Relaxed structures from a DFT study of these cases:
- a 2-atom Au cluster on hydroxylated monoclinic HfO2(-111), with 2.3 terminal OH and 2.3 bridging OH per nm²
- a single Au adatom on hydroxylated monoclinic HfO2(-111), with 2.3 terminal OH and 2.3 bridging OH per nm²
- a 3-atom Au cluster on hydroxylated monoclinic HfO2(-111), with 2.3 terminal OH and 2.3 bridging OH per nm²
- a 4-atom Au cluster on hydroxylated monoclinic HfO2(-111), with 2.3 terminal OH and 2.3 bridging OH per nm²
- a 5-atom Au cluster on hydroxylated monoclinic HfO2(-111), with 2.3 terminal OH and 2.3 bridging OH per nm²
- a 6-atom Au cluster on hydroxylated monoclinic HfO2(-111), with 2.3 terminal OH and 2.3 bridging OH per nm²

They can include metastable forms and reference structures, such as a clean host or a free molecule. Learned potentials proposed many of the starting structures, and made any amorphous part.

A slab (Au5H12Hf36O78, net moment 1 μB), relaxed in r2SCAN+rVV10 with the first 45 atoms held:
131
Lattice="11.8704 0 0 -4.9449 11.0328 0 0 0 29.8" pbc="T T F"
H 5.752 0.768 2.002
H 0.146 4.445 2.002
H 6.412 8.123 2.002
O 6.536 0.736 2.554
O 0.931 4.414 2.554
O 7.197 8.091 2.554
H 7.313 2.318 2.788
H 1.708 5.995 2.788
H -3.897 9.673 2.788
O 7.826 3.063 3.194
O 2.221 6.74 3.194
O -3.384 10.418 3.194
O 10.59 0.437 3.717
O 4.985 4.115 3.717
O -0.62 7.792 3.717
O 4.18 0.523 3.891
O -1.425 4.201 3.891
O 4.84 7.878 3.891
O 1.743 1.993 4.308
Hf 9.5 2.306 4.263
O 8.008 5.67 4.308
Hf 3.895 5.984 4.263
O 2.403 9.348 4.308
Hf -1.71 9.662 4.263
Hf 6.26 0.164 4.484
O 8.253 0.694 4.527
Hf 3.756 2.563 4.467
Hf 0.655 3.842 4.484
O 2.648 4.372 4.527
Hf -1.849 6.241 4.467
Hf 6.92 7.519 4.484
O -2.957 8.05 4.527
Hf 4.416 9.918 4.467
Hf 0.508 0.409 4.787
Hf 6.773 4.087 4.787
Hf 1.168 7.764 4.787
O 5.818 2.115 5.187
O 0.212 5.793 5.187
O 6.478 9.47 5.187
O -0.556 2.245 5.378
O 5.71 5.923 5.378
O 0.105 9.6 5.378
O 8.502 3.201 5.728
O 2.897 6.879 5.728
O -2.708 10.556 5.728
O 3.709 2.793 6.431
O -1.898 6.471 6.436
O 4.371 10.141 6.431
O 6.623 0.156 6.778
O 1.011 3.843 6.799
O 7.289 7.513 6.798
O 0.205 0.304 6.95
O 6.468 3.976 6.946
O 0.861 7.655 6.945
Hf 5.496 1.977 7.286
Hf -0.124 5.664 7.305
Hf 6.161 9.334 7.288
O 4.21 0.418 7.538
Hf 5.997 5.965 7.549
Hf 0.391 9.643 7.539
Hf -0.271 2.3 7.583
O -1.394 4.088 7.563
O 4.884 7.767 7.556
O 9.636 1.673 7.719
O 4.03 5.355 7.709
Hf 2.914 7.182 7.74
O -1.574 9.041 7.735
Hf -2.701 10.87 7.745
Hf 8.517 3.491 7.757
Hf 8.361 0.114 7.984
Hf 2.756 3.793 7.988
Hf -2.836 7.468 8.012
O 1.762 1.816 8.338
O 8.023 5.472 8.346
O 2.438 9.155 8.326
O 7.229 1.945 8.519
O 1.637 5.641 8.524
O -3.978 9.32 8.531
O 4.533 2.934 8.859
O -1.101 6.589 8.875
O 5.192 10.287 8.856
O 0.467 10.095 9.532
O -0.235 2.677 9.612
O 6 6.309 9.584
O 8.835 3.519 9.912
O 3.274 7.229 9.887
O -2.386 10.94 9.891
O 2.438 3.696 10.091
O -3.2 7.368 10.11
O 3.079 11.017 10.086
Hf 1.474 1.722 10.501
Hf 7.743 5.356 10.468
Hf 2.164 9.071 10.465
O 0.887 7.511 10.646
Hf 2.028 5.68 10.731
Hf 7.65 1.947 10.783
Hf 4.508 3.216 10.811
Hf -3.586 9.334 10.76
Hf 5.164 10.566 10.807
O 0.252 0.102 10.904
O 5.662 1.415 10.946
O 6.513 3.781 10.905
Hf -1.101 6.924 10.868
O 0.09 5.113 11.007
O 6.313 8.75 10.957
Hf -0.59 10.87 11.009
Hf 5.009 7.159 11.084
Hf -1.265 3.516 11.174
O -1.523 8.981 11.248
O 9.711 1.516 11.271
O 4.066 5.207 11.388
O -2.347 5.352 11.432
O 3.27 1.679 11.562
O 3.929 9.018 11.553
O 0.458 2.636 12.089
O 6.67 6.281 12.133
O 0.993 9.929 12.107
O 2.221 6.461 12.716
H 7.242 6.795 12.719
H 0.747 9.224 12.733
O 7.614 1.618 12.832
O -3.571 9.187 12.873
H 0.475 2.516 13.065
H 6.774 1.558 13.296
H 2.803 5.952 13.291
H 7.528 9.399 13.406
Au 9.089 2.998 13.648
Au 0.301 6.888 13.576
Au -2.103 7.776 13.677
Au -1.636 5.22 14.24
Au -0.478 2.953 15.063

A slab (Au5H12Hf36O78, net moment 1 μB), relaxed in PBEsol with the first 45 atoms held:
131
Lattice="11.8704 0 0 -4.9449 11.0328 0 0 0 29.8" pbc="T T F"
H 5.752 0.768 2.002
H 0.146 4.445 2.002
H 6.412 8.123 2.002
O 6.536 0.736 2.554
O 0.931 4.414 2.554
O 7.197 8.091 2.554
H 7.313 2.318 2.788
H 1.708 5.995 2.788
H -3.897 9.673 2.788
O 7.826 3.063 3.194
O 2.221 6.74 3.194
O -3.384 10.418 3.194
O 10.59 0.437 3.717
O 4.985 4.115 3.717
O -0.62 7.792 3.717
O 4.18 0.523 3.891
O -1.425 4.201 3.891
O 4.84 7.878 3.891
O 1.743 1.993 4.308
Hf 9.5 2.306 4.263
O 8.008 5.67 4.308
Hf 3.895 5.984 4.263
O 2.403 9.348 4.308
Hf -1.71 9.662 4.263
Hf 6.26 0.164 4.484
O 8.253 0.694 4.527
Hf 3.756 2.563 4.467
Hf 0.655 3.842 4.484
O 2.648 4.372 4.527
Hf -1.849 6.241 4.467
Hf 6.92 7.519 4.484
O -2.957 8.05 4.527
Hf 4.416 9.918 4.467
Hf 0.508 0.409 4.787
Hf 6.773 4.087 4.787
Hf 1.168 7.764 4.787
O 5.818 2.115 5.187
O 0.212 5.793 5.187
O 6.478 9.47 5.187
O -0.556 2.245 5.378
O 5.71 5.923 5.378
O 0.105 9.6 5.378
O 8.502 3.201 5.728
O 2.897 6.879 5.728
O -2.708 10.556 5.728
O 3.708 2.78 6.431
O -1.894 6.473 6.429
O 4.361 10.141 6.438
O 6.629 0.158 6.795
O 1.015 3.831 6.783
O 7.269 7.522 6.799
O 0.208 0.303 6.938
O 6.472 3.979 6.946
O 0.869 7.655 6.943
Hf 5.503 1.971 7.28
Hf -0.114 5.652 7.285
Hf 6.136 9.342 7.305
Hf -0.267 2.287 7.542
Hf 0.4 9.648 7.54
O 4.221 0.412 7.558
O -1.391 4.095 7.559
Hf 5.996 5.972 7.573
O 4.871 7.766 7.591
O 9.63 1.693 7.704
Hf 8.506 3.505 7.742
O 4.023 5.348 7.7
O -1.568 9.042 7.711
Hf -2.696 10.858 7.746
Hf 2.906 7.163 7.757
Hf 8.38 0.127 8.022
Hf 2.755 3.789 7.985
Hf -2.848 7.485 7.979
O 1.768 1.793 8.347
O 8.042 5.494 8.324
O 2.415 9.15 8.356
O 7.232 1.96 8.528
O 1.623 5.617 8.519
O -3.967 9.323 8.515
O 4.531 2.926 8.849
O -1.074 6.638 8.846
O 5.194 10.334 8.864
O -0.231 2.661 9.55
O 5.996 6.248 9.596
O 0.402 10.021 9.576
O 8.821 3.562 9.893
O 3.212 7.168 9.914
O -2.366 10.893 9.914
O 8.019 0.015 10.118
O 2.428 3.669 10.079
O -3.163 7.369 10.077
Hf 1.475 1.706 10.493
Hf 7.746 5.377 10.462
Hf 2.135 9.035 10.471
Hf 7.637 1.99 10.787
Hf 4.506 3.209 10.794
Hf 2.014 5.621 10.777
Hf -1.12 6.901 10.801
O 6.293 8.736 10.781
Hf -3.613 9.32 10.76
O 0.259 0.121 10.904
O 6.5 3.803 10.886
O 0.025 5.115 10.856
O 0.881 7.46 10.882
Hf 5.155 10.57 10.879
O 5.663 1.423 11
Hf -1.244 3.51 11.037
Hf 4.999 7.163 11.139
Hf -0.592 10.835 11.07
O 9.723 1.607 11.256
O 4.068 5.188 11.377
O 3.917 8.99 11.418
O -2.328 5.359 11.538
O -1.598 8.947 11.455
O 3.259 1.669 11.559
O 0.413 2.706 12.092
O 6.81 6.36 12.079
O 1.049 9.974 12.081
H 0.93 3.456 12.518
H 7.284 7.102 12.532
O 1.8 4.914 12.793
O -3.988 8.941 12.829
O 7.808 2.209 12.861
H 1.276 9.57 12.957
H 2.693 4.644 13.088
H 7.051 2.459 13.415
H -3.218 8.988 13.422
Au 9.042 0.534 13.577
Au 5.954 9.776 13.64
Au 2.206 6.964 13.685
Au 4.907 7.118 13.953
Au 3.29 9.204 14.295

A slab (Au5H12Hf36O78, net moment 1 μB), relaxed in rev-vdW-DF2 with the first 45 atoms held:
131
Lattice="11.8704 0 0 -4.9449 11.0328 0 0 0 29.8" pbc="T T F"
H 5.752 0.768 2.002
H 0.146 4.445 2.002
H 6.412 8.123 2.002
O 6.536 0.736 2.554
O 0.931 4.414 2.554
O 7.197 8.091 2.554
H 7.313 2.318 2.788
H 1.708 5.995 2.788
H -3.897 9.673 2.788
O 7.826 3.063 3.194
O 2.221 6.74 3.194
O -3.384 10.418 3.194
O 10.59 0.437 3.717
O 4.985 4.115 3.717
O -0.62 7.792 3.717
O 4.18 0.523 3.891
O -1.425 4.201 3.891
O 4.84 7.878 3.891
O 1.743 1.993 4.308
Hf 9.5 2.306 4.263
O 8.008 5.67 4.308
Hf 3.895 5.984 4.263
O 2.403 9.348 4.308
Hf -1.71 9.662 4.263
Hf 6.26 0.164 4.484
O 8.253 0.694 4.527
Hf 3.756 2.563 4.467
Hf 0.655 3.842 4.484
O 2.648 4.372 4.527
Hf -1.849 6.241 4.467
Hf 6.92 7.519 4.484
O -2.957 8.05 4.527
Hf 4.416 9.918 4.467
Hf 0.508 0.409 4.787
Hf 6.773 4.087 4.787
Hf 1.168 7.764 4.787
O 5.818 2.115 5.187
O 0.212 5.793 5.187
O 6.478 9.47 5.187
O -0.556 2.245 5.378
O 5.71 5.923 5.378
O 0.105 9.6 5.378
O 8.502 3.201 5.728
O 2.897 6.879 5.728
O -2.708 10.556 5.728
O 3.702 2.776 6.446
O -1.9 6.469 6.444
O 4.356 10.137 6.454
O 6.632 0.154 6.813
O 1.018 3.827 6.799
O 7.272 7.519 6.812
O 0.203 0.297 6.957
O 6.467 3.973 6.966
O 0.866 7.651 6.961
Hf 5.501 1.973 7.303
Hf -0.114 5.655 7.307
Hf 6.138 9.342 7.327
O 4.219 0.408 7.585
Hf -0.269 2.282 7.57
O -1.393 4.093 7.585
Hf 5.994 5.967 7.601
O 4.869 7.763 7.618
Hf 0.399 9.642 7.567
O 9.626 1.681 7.72
O 4.021 5.337 7.718
O -1.572 9.033 7.72
Hf 8.504 3.498 7.76
Hf 2.904 7.154 7.778
Hf -2.7 10.848 7.766
Hf 2.751 3.776 8.016
Hf -2.851 7.475 8.01
Hf 8.376 0.111 8.054
O 1.769 1.785 8.379
O 8.043 5.489 8.352
O 2.418 9.14 8.39
O 7.227 1.952 8.568
O 1.618 5.611 8.555
O -3.975 9.313 8.555
O 4.529 2.914 8.893
O -1.067 6.638 8.888
O 5.193 10.317 8.912
O -0.241 2.641 9.593
O 5.99 6.243 9.639
O 0.391 9.995 9.617
O 8.828 3.558 9.925
O 3.216 7.159 9.959
O -2.365 10.879 9.953
O 2.421 3.656 10.129
O -3.165 7.357 10.127
O 3.062 11.028 10.169
Hf 1.471 1.689 10.541
Hf 7.748 5.367 10.506
Hf 2.137 9.024 10.523
Hf 7.631 1.982 10.835
Hf 2.01 5.604 10.842
Hf -3.616 9.305 10.831
Hf 4.498 3.197 10.852
O 6.489 3.796 10.912
O 0.02 5.09 10.884
Hf -1.118 6.887 10.859
O 6.292 8.717 10.856
Hf 5.147 10.553 10.939
O 0.252 0.107 10.955
O 0.886 7.448 10.97
O 5.661 1.405 11.051
Hf -1.256 3.491 11.1
Hf -0.598 10.819 11.129
Hf 4.995 7.144 11.211
O 9.715 1.582 11.298
O 4.064 5.177 11.449
O -1.59 8.931 11.524
O 3.904 8.974 11.517
O 3.247 1.651 11.636
O -2.334 5.346 11.617
O 6.805 6.314 12.147
O 0.396 2.67 12.167
O 1.056 9.972 12.157
H 0.908 3.397 12.619
H 7.292 7 12.655
O 7.836 2.309 12.904
O 1.773 4.937 12.867
O -3.961 8.983 12.917
H 1.18 9.486 13.005
H 2.648 4.675 13.213
H 7.113 2.648 13.459
H -3.191 9.037 13.51
Au 9.038 0.601 13.712
Au 5.974 9.837 13.756
Au 2.133 7.021 13.858
Au 4.88 7.109 14.065
Au 3.296 9.252 14.476

A slab (Au5H12Hf36O78, net moment 1 μB), relaxed in PBEsol with the first 45 atoms held:
131
Lattice="11.8704 0 0 -4.9449 11.0328 0 0 0 29.8" pbc="T T F"
H 5.752 0.768 2.002
H 0.146 4.445 2.002
H 6.412 8.123 2.002
O 6.536 0.736 2.554
O 0.931 4.414 2.554
O 7.197 8.091 2.554
H 7.313 2.318 2.788
H 1.708 5.995 2.788
H -3.897 9.673 2.788
O 7.826 3.063 3.194
O 2.221 6.74 3.194
O -3.384 10.418 3.194
O 10.59 0.437 3.717
O 4.985 4.115 3.717
O -0.62 7.792 3.717
O 4.18 0.523 3.891
O -1.425 4.201 3.891
O 4.84 7.878 3.891
O 1.743 1.993 4.308
Hf 9.5 2.306 4.263
O 8.008 5.67 4.308
Hf 3.895 5.984 4.263
O 2.403 9.348 4.308
Hf -1.71 9.662 4.263
Hf 6.26 0.164 4.484
O 8.253 0.694 4.527
Hf 3.756 2.563 4.467
Hf 0.655 3.842 4.484
O 2.648 4.372 4.527
Hf -1.849 6.241 4.467
Hf 6.92 7.519 4.484
O -2.957 8.05 4.527
Hf 4.416 9.918 4.467
Hf 0.508 0.409 4.787
Hf 6.773 4.087 4.787
Hf 1.168 7.764 4.787
O 5.818 2.115 5.187
O 0.212 5.793 5.187
O 6.478 9.47 5.187
O -0.556 2.245 5.378
O 5.71 5.923 5.378
O 0.105 9.6 5.378
O 8.502 3.201 5.728
O 2.897 6.879 5.728
O -2.708 10.556 5.728
O 3.712 2.799 6.431
O -1.897 6.475 6.435
O 4.373 10.148 6.431
O 6.625 0.16 6.778
O 1.011 3.845 6.801
O 7.29 7.516 6.798
O 0.208 0.306 6.948
O 6.47 3.977 6.943
O 0.865 7.657 6.941
Hf 5.496 1.973 7.28
Hf -0.126 5.662 7.3
Hf 6.16 9.331 7.281
O 4.206 0.417 7.525
Hf 6.001 5.97 7.546
O 4.88 7.767 7.543
Hf 0.395 9.649 7.536
Hf -0.267 2.304 7.585
O -1.397 4.087 7.558
O 9.638 1.676 7.725
O 4.034 5.358 7.718
Hf 2.91 7.182 7.739
O -1.572 9.046 7.741
Hf -2.706 10.87 7.747
Hf 8.512 3.49 7.756
Hf 8.361 0.12 7.989
Hf 2.757 3.797 7.992
Hf -2.833 7.475 8.015
O 1.761 1.817 8.342
O 8.019 5.474 8.344
O 2.435 9.158 8.325
O 7.229 1.945 8.52
O 1.638 5.641 8.52
O -3.978 9.319 8.533
O 4.53 2.923 8.857
O -1.101 6.589 8.871
O 5.191 10.281 8.853
O 0.473 10.12 9.524
O -0.233 2.683 9.612
O 6.003 6.33 9.578
O 8.838 3.523 9.91
O 3.275 7.233 9.883
O -2.387 10.941 9.895
O 2.441 3.702 10.091
O -3.194 7.371 10.108
O 3.079 11.023 10.087
Hf 1.471 1.722 10.505
Hf 7.742 5.357 10.462
Hf 2.165 9.074 10.46
O 0.886 7.514 10.634
Hf 2.033 5.688 10.725
Hf 7.661 1.957 10.786
Hf 4.507 3.216 10.805
Hf -3.577 9.335 10.763
Hf 5.166 10.564 10.801
O 0.255 0.099 10.91
O 6.509 3.786 10.884
Hf -1.1 6.925 10.867
O 5.672 1.424 10.988
O 0.094 5.118 11.005
O 6.321 8.755 10.987
Hf -0.583 10.875 11.007
Hf 5.012 7.161 11.083
Hf -1.261 3.523 11.174
O -1.517 8.988 11.249
O 9.713 1.515 11.264
O 4.066 5.213 11.39
O -2.346 5.353 11.424
O 3.934 9.021 11.54
O 3.273 1.684 11.551
O 0.452 2.633 12.088
O 6.668 6.276 12.124
O 0.984 9.913 12.098
O 2.235 6.485 12.705
H 7.262 6.809 12.69
H 0.707 9.172 12.692
O 7.631 1.665 12.845
O -3.552 9.138 12.879
H 0.431 2.529 13.084
H 6.777 1.644 13.307
H 2.823 5.96 13.277
H 7.526 9.314 13.412
Au 9.116 3.003 13.64
Au 0.328 6.9 13.556
Au -2.095 7.737 13.654
Au -1.573 5.207 14.22
Au -0.469 2.936 15.062

A slab (Au5H12Hf36O78, net moment 1 μB), relaxed in rev-vdW-DF2 with the first 45 atoms held:
131
Lattice="11.8704 0 0 -4.9449 11.0328 0 0 0 29.8" pbc="T T F"
H 5.752 0.768 2.002
H 0.146 4.445 2.002
H 6.412 8.123 2.002
O 6.536 0.736 2.554
O 0.931 4.414 2.554
O 7.197 8.091 2.554
H 7.313 2.318 2.788
H 1.708 5.995 2.788
H -3.897 9.673 2.788
O 7.826 3.063 3.194
O 2.221 6.74 3.194
O -3.384 10.418 3.194
O 10.59 0.437 3.717
O 4.985 4.115 3.717
O -0.62 7.792 3.717
O 4.18 0.523 3.891
O -1.425 4.201 3.891
O 4.84 7.878 3.891
O 1.743 1.993 4.308
Hf 9.5 2.306 4.263
O 8.008 5.67 4.308
Hf 3.895 5.984 4.263
O 2.403 9.348 4.308
Hf -1.71 9.662 4.263
Hf 6.26 0.164 4.484
O 8.253 0.694 4.527
Hf 3.756 2.563 4.467
Hf 0.655 3.842 4.484
O 2.648 4.372 4.527
Hf -1.849 6.241 4.467
Hf 6.92 7.519 4.484
O -2.957 8.05 4.527
Hf 4.416 9.918 4.467
Hf 0.508 0.409 4.787
Hf 6.773 4.087 4.787
Hf 1.168 7.764 4.787
O 5.818 2.115 5.187
O 0.212 5.793 5.187
O 6.478 9.47 5.187
O -0.556 2.245 5.378
O 5.71 5.923 5.378
O 0.105 9.6 5.378
O 8.502 3.201 5.728
O 2.897 6.879 5.728
O -2.708 10.556 5.728
O 3.706 2.795 6.445
O 4.368 10.144 6.446
O -1.902 6.473 6.451
O 6.628 0.157 6.794
O 1.015 3.844 6.815
O 7.293 7.513 6.814
O 0.204 0.302 6.966
O 6.467 3.974 6.962
O 0.861 7.651 6.961
Hf 5.495 1.976 7.301
Hf -0.124 5.664 7.322
Hf 6.161 9.333 7.303
O 4.206 0.415 7.553
Hf -0.268 2.3 7.609
O -1.399 4.085 7.58
Hf 6 5.966 7.575
O 4.879 7.765 7.572
Hf 0.394 9.644 7.563
O 9.637 1.668 7.742
O 4.031 5.35 7.732
Hf 8.51 3.485 7.775
Hf 2.908 7.174 7.76
O -1.574 9.034 7.757
Hf -2.707 10.862 7.766
Hf 8.36 0.108 8.017
Hf 2.754 3.786 8.021
Hf -2.837 7.463 8.046
O 1.761 1.81 8.372
O 8.02 5.468 8.379
O 2.436 9.151 8.358
O 7.225 1.94 8.556
O 1.632 5.634 8.563
O -3.983 9.312 8.569
O 4.534 2.922 8.897
O -1.1 6.575 8.917
O 5.192 10.273 8.895
O 5.995 6.311 9.626
O 0.458 10.091 9.569
O -0.24 2.679 9.652
O 8.842 3.518 9.95
O 3.279 7.224 9.925
O -2.381 10.934 9.931
O 2.437 3.689 10.138
O 3.078 11.012 10.131
O -3.201 7.359 10.159
Hf 7.744 5.349 10.515
Hf 2.164 9.063 10.51
Hf 1.473 1.716 10.551
O 0.882 7.503 10.697
Hf 7.652 1.944 10.841
Hf 2.029 5.676 10.788
Hf -3.58 9.33 10.823
O 0.247 0.099 10.946
Hf 4.504 3.204 10.861
Hf -1.106 6.911 10.922
Hf 5.161 10.554 10.856
O 5.664 1.403 11.006
O 6.509 3.774 10.95
O 6.319 8.742 11.031
O 0.089 5.102 11.073
Hf -0.59 10.857 11.071
Hf -1.268 3.505 11.232
Hf 5.009 7.147 11.15
O 9.712 1.509 11.336
O -1.518 8.964 11.31
O 4.062 5.197 11.456
O -2.356 5.34 11.517
O 3.265 1.668 11.631
O 3.925 9.008 11.62
O 0.455 2.621 12.157
O 6.669 6.258 12.198
O 1.001 9.92 12.17
O 2.218 6.462 12.784
H 7.247 6.732 12.828
H 0.762 9.207 12.806
O 7.611 1.619 12.902
O -3.538 9.276 12.948
H 0.463 2.482 13.141
H 6.763 1.555 13.37
H 2.803 5.947 13.367
H 7.565 9.528 13.488
Au 0.298 6.904 13.679
Au 9.082 2.998 13.764
Au -2.14 7.786 13.795
Au -1.642 5.231 14.402
Au -0.466 2.928 15.197

A slab (Au6H12Hf36O78), relaxed in r2SCAN+rVV10 with the first 45 atoms held:
132
Lattice="11.8704 0 0 -4.9449 11.0328 0 0 0 29.8" pbc="T T F"
H 5.752 0.768 2.002
H 0.146 4.445 2.002
H 6.412 8.123 2.002
O 6.536 0.736 2.554
O 0.931 4.414 2.554
O 7.197 8.091 2.554
H 7.313 2.318 2.788
H 1.708 5.995 2.788
H -3.897 9.673 2.788
O 7.826 3.063 3.194
O 2.221 6.74 3.194
O -3.384 10.418 3.194
O 10.59 0.437 3.717
O 4.985 4.115 3.717
O -0.62 7.792 3.717
O 4.18 0.523 3.891
O -1.425 4.201 3.891
O 4.84 7.878 3.891
O 1.743 1.993 4.308
Hf 9.5 2.306 4.263
O 8.008 5.67 4.308
Hf 3.895 5.984 4.263
O 2.403 9.348 4.308
Hf -1.71 9.662 4.263
Hf 6.26 0.164 4.484
O 8.253 0.694 4.527
Hf 3.756 2.563 4.467
Hf 0.655 3.842 4.484
O 2.648 4.372 4.527
Hf -1.849 6.241 4.467
Hf 6.92 7.519 4.484
O -2.957 8.05 4.527
Hf 4.416 9.918 4.467
Hf 0.508 0.409 4.787
Hf 6.773 4.087 4.787
Hf 1.168 7.764 4.787
O 5.818 2.115 5.187
O 0.212 5.793 5.187
O 6.478 9.47 5.187
O -0.556 2.245 5.378
O 5.71 5.923 5.378
O 0.105 9.6 5.378
O 8.502 3.201 5.728
O 2.897 6.879 5.728
O -2.708 10.556 5.728
O 3.7 2.784 6.439
O -1.896 6.458 6.433
O 4.372 10.144 6.429
O 6.607 0.164 6.796
O 1.022 3.836 6.798
O 7.281 7.508 6.785
O 0.207 0.298 6.946
O 6.467 3.978 6.942
O 0.862 7.653 6.952
Hf 5.477 1.99 7.311
Hf -0.104 5.656 7.292
Hf 6.156 9.335 7.29
Hf -0.263 2.29 7.542
Hf 5.992 5.961 7.543
O 4.213 0.409 7.592
O -1.382 4.09 7.562
O 4.878 7.773 7.569
Hf 0.384 9.647 7.577
O 9.638 1.683 7.7
Hf 8.52 3.499 7.742
O 4.021 5.365 7.702
Hf 2.907 7.182 7.739
O -1.586 9.021 7.703
Hf -2.693 10.844 7.76
Hf 8.359 0.123 7.972
Hf 2.77 3.791 8.024
Hf -2.851 7.457 7.987
O 8.037 5.468 8.336
O 2.438 9.172 8.315
O 1.758 1.794 8.354
O 7.241 1.964 8.513
O 1.63 5.638 8.534
O -3.982 9.297 8.526
O 5.2 10.327 8.847
O 4.523 2.962 8.876
O -1.085 6.596 8.868
O -0.259 2.655 9.575
O 6.042 6.329 9.555
O 0.392 9.934 9.602
O 8.844 3.534 9.904
O 3.222 7.251 9.887
O -2.39 10.858 9.918
O 8.047 0.01 10.075
O 2.402 3.679 10.129
O -3.188 7.335 10.093
Hf 1.475 1.685 10.486
Hf 7.744 5.363 10.475
Hf 2.145 9.057 10.452
O 5.631 1.373 10.812
Hf 7.595 1.961 10.758
Hf 2.022 5.673 10.777
Hf -1.113 6.896 10.82
O 0.88 7.489 10.847
O 6.282 8.771 10.842
Hf -3.583 9.295 10.77
Hf 5.155 10.585 10.801
O 0.234 0.098 10.926
Hf 4.487 3.208 10.892
O 6.517 3.787 10.873
O 0.057 5.106 11.014
Hf 5.004 7.177 11.028
Hf -1.251 3.484 11.069
O 4.121 5.266 11.197
Hf -0.608 10.837 11.162
O 9.628 1.589 11.435
O -1.562 8.879 11.371
O 3.242 1.625 11.471
O 3.942 9.042 11.549
O -2.359 5.332 11.566
O 0.394 2.634 12.081
O 6.66 6.325 12.108
O 1.222 10.01 12.08
H 7.24 6.893 12.637
H 1.717 10.694 12.56
O 7.285 1.699 12.836
O 2.313 6.065 12.803
O -3.881 8.881 12.837
H 0.429 2.224 12.974
H 7.046 8.915 13.023
H 8.055 1.754 13.41
H 1.621 6.425 13.365
Au 3.513 4.312 13.593
Au 5.335 2.419 13.677
Au -3.19 10.667 13.921
Au -0.544 10.771 13.997
Au 2.848 1.954 14.512
Au 0.314 1.531 15.116

A slab (Au6H12Hf36O78), relaxed in r2SCAN+rVV10 with the first 45 atoms held:
132
Lattice="11.8704 0 0 -4.9449 11.0328 0 0 0 29.8" pbc="T T F"
H 5.752 0.768 2.002
H 0.146 4.445 2.002
H 6.412 8.123 2.002
O 6.536 0.736 2.554
O 0.931 4.414 2.554
O 7.197 8.091 2.554
H 7.313 2.318 2.788
H 1.708 5.995 2.788
H -3.897 9.673 2.788
O 7.826 3.063 3.194
O 2.221 6.74 3.194
O -3.384 10.418 3.194
O 10.59 0.437 3.717
O 4.985 4.115 3.717
O -0.62 7.792 3.717
O 4.18 0.523 3.891
O -1.425 4.201 3.891
O 4.84 7.878 3.891
O 1.743 1.993 4.308
Hf 9.5 2.306 4.263
O 8.008 5.67 4.308
Hf 3.895 5.984 4.263
O 2.403 9.348 4.308
Hf -1.71 9.662 4.263
Hf 6.26 0.164 4.484
O 8.253 0.694 4.527
Hf 3.756 2.563 4.467
Hf 0.655 3.842 4.484
O 2.648 4.372 4.527
Hf -1.849 6.241 4.467
Hf 6.92 7.519 4.484
O -2.957 8.05 4.527
Hf 4.416 9.918 4.467
Hf 0.508 0.409 4.787
Hf 6.773 4.087 4.787
Hf 1.168 7.764 4.787
O 5.818 2.115 5.187
O 0.212 5.793 5.187
O 6.478 9.47 5.187
O -0.556 2.245 5.378
O 5.71 5.923 5.378
O 0.105 9.6 5.378
O 8.502 3.201 5.728
O 2.897 6.879 5.728
O -2.708 10.556 5.728
O 3.701 2.77 6.439
O -1.896 6.456 6.432
O 4.365 10.148 6.435
O 6.615 0.161 6.802
O 1.021 3.828 6.793
O 7.274 7.51 6.785
O 0.205 0.298 6.944
O 6.469 3.975 6.942
O 0.867 7.654 6.945
Hf 5.484 1.984 7.309
Hf -0.107 5.653 7.29
Hf 6.141 9.344 7.316
Hf -0.267 2.282 7.536
Hf 5.995 5.963 7.536
O 4.221 0.409 7.627
O -1.384 4.093 7.564
O 4.872 7.773 7.578
Hf 0.396 9.64 7.553
O 9.635 1.689 7.702
Hf 8.517 3.508 7.74
O 4.014 5.363 7.689
Hf 2.904 7.179 7.745
O -1.58 9.021 7.676
Hf -2.697 10.827 7.759
Hf 8.381 0.111 8.006
Hf 2.768 3.794 8.009
Hf -2.853 7.468 7.98
O 8.036 5.483 8.335
O 2.431 9.165 8.344
O 1.768 1.778 8.358
O 7.248 1.958 8.525
O 1.62 5.632 8.53
O -3.981 9.294 8.516
O 4.536 2.986 8.867
O -1.061 6.622 8.866
O 5.19 10.334 8.88
O 6.012 6.292 9.543
O -0.248 2.651 9.557
O 0.366 9.867 9.587
O 8.83 3.559 9.892
O 3.194 7.226 9.894
O -2.394 10.804 9.921
O 2.4 3.684 10.109
O -3.154 7.359 10.078
O 3.086 11.022 10.125
Hf 1.464 1.672 10.466
Hf 7.724 5.389 10.49
Hf 2.129 9.04 10.489
Hf 7.611 1.97 10.737
O 5.639 1.393 10.776
Hf 2.014 5.642 10.783
Hf -1.102 6.872 10.822
O 6.255 8.764 10.765
Hf -3.643 9.269 10.83
O 0.241 0.093 10.925
Hf 4.49 3.236 10.87
O 6.521 3.793 10.894
Hf 5.139 10.575 10.914
Hf -1.269 3.483 11.033
O 0.034 5.086 10.952
Hf 5.007 7.169 11.031
O 0.896 7.46 10.955
Hf -0.588 10.882 11.04
O 4.072 5.284 11.289
O 9.624 1.627 11.375
O 3.257 1.651 11.402
O -1.531 8.862 11.522
O -2.357 5.345 11.567
O 3.897 8.985 11.575
O 0.362 2.623 12.099
O 6.624 6.324 12.07
O 1.103 10.042 12.095
H 7.152 7.095 12.473
H 1.6 10.709 12.597
O 7.9 8.401 12.685
O 7.331 1.63 12.83
H 0.239 1.962 12.811
O 2.028 5.508 12.887
H 1.18 5.457 13.335
H 8.125 1.574 13.378
H -3.289 8.263 13.35
Au -1.828 10.149 13.39
Au 5.525 2.546 13.623
Au 3.452 4.032 13.62
Au 5.306 10.609 13.781
Au 0.83 0.205 14.201
Au 3.14 1.515 14.342
